DFT results

DFT (r2SCAN) predicts that TiAlGe in P4/nmm has a V/N of 17 Å³/atom.
r2SCAN+rVV10 gives Cs2TlBiS3 in Pnma a V/N of 37 Å³/atom.